| formula | system | functional | remark | core-level F 1s binding energy (from the vacuum level of the adsorbate-free surface, calibrated to one measured line) [eV] |
|---|---|---|---|---|
| hydroxylated monoclinic HfO2(-111), with 2.3 terminal OH, 2.3 bridging OH and 2.3 H2O per nm² | F atom (bonded to Hf of the surface) of reacted NF3 (split into FNO (with O from the slab, with no bond to the surface) and 2 × F (on Hf)), coverage 0.76 per nm² | HSE06 ΔSCF on r2SCAN+rVV10 geometries | its lab check passed, but had no case like this; other products may be lower | 688.50 |
| clean (101̄0) surface of AlN | F atom (bonded to C; one of 4 alike) of intact adsorbed hexafluoroacetylacetone (enol), surface concentration Γ = 1.08 nm⁻² | HSE06 ΔSCF on r2SCAN+rVV10 geometries | its lab check passed, but had no case like this; at best metastable, as a reacted form is lower | 694.06 |
| clean monoclinic ZrO₂(1̄11) surface | F atom (bonded to C; one of 3 alike) of intact adsorbed CF3COOH, surface concentration Γ = 0.75 nm⁻² | HSE06 ΔSCF on r2SCAN+rVV10 geometries | its lab check passed, but had no case like this; at best metastable, as a reacted form is lower; a bond of the surface opens | 692.77 |
| hydroxylated wurtzite ZnO(0001) surface with 5.6 OH per nm² in bridge sites | F atom (bonded to Zn of the surface) of reacted ClF3 (split into ClF2 (on O and Zn) and F (on Zn)), surface concentration Γ = 0.92 nm⁻² | r2SCAN ΔSCF on r2SCAN+rVV10 geometries | its lab check passed, but had no case like this; the slab has an unscreened polarization field; the slab's own field lowers the top's lines by roughly 0.2 eV against the substrate's; other products may be lower | 686.74 |